Calculated properties

| formula | symmetry | theory | formation energy per atom [eV per atom] |
|---|---|---|---|
| K2FeAuBr6 | P-1 | r²SCAN+rVV10 | -1.1 |